r2SCAN+D3(BJ) gives hexagonal BrHISc (space group P63mc, #186) (remark: without LO-TO splitting) a highest phonon wavenumber at q = 0 (without LO–TO splitting) of 928 cm⁻¹.